Simulation summary

Calculations on Cs2Cu2HgSeS2 (space group Cmcm) with r2SCAN+rVV10 yield a net spin moment of 0.00 μB/atom.
Calculations on cubic KAcTe2 (space group Fd-3m, cubic) with r2SCAN+rVV10 yield a net spin moment of 0.00 μB/atom.